Calculated properties

rev-vdW-DF2 predicts that an adlayer of TaCp on Al-terminated Al3Ta(110) (1.4 nm² cell) (remark: not checked against measurements; lies above a mixture of thinner and denser layers in rev-vdW-DF2) has an E_form per adsorbate (mean, 2.2 nm⁻², reference states Ta(s), CH4(g), H2(g)) of 4.76 eV and an E_form per adsorbate (mean, 3.6 nm⁻², reference states Ta(s), CH4(g), H2(g)) of 4.99 eV.

ωB97X-D3(BJ) predicts that the gas-phase oxidative addition MoCp2 + NH3 → MoH(NH2)Cp2 has a transition-state entropy relative to the separated reactants at 298 K and 1 bar for the triplet pathway of -140.0 J/(mol K) and a ZPE term in the triplet-channel enthalpy barrier referenced to infinitely separated reactants of -2.4 kJ/mol.

r2SCAN+rVV10 predicts that GaN(0001) after 1.9 HCl per nm² adsorb on a surface having three Ga–OH and one Ga–H2O per four top-layer Ga atoms (A = 1.05 nm² per surface cell) (remark: a rebuilt layer, which a real surface needn't reach; from a provisional projection; the polar slab has an unscreened field; the starting surface has a lower form) has a mean ICOHP of the intact Ga–N back bonds before modification, for surface Ga bonded to 1 Cl of the added atoms of -5.61 eV and a back-bond strength as mean ICOHP after modification, intact Ga–N bonds of surface Ga bonded to 1 added Cl of -5.65 eV.

RPBE on rescaled r2SCAN geometries gives a freestanding 1.1 nm (111) film of Rh (rhodium) (Fm-3m, cubic) (5-layer slab) (remark: this method missed its lab check on elements' work functions) a work function of 5.00 eV.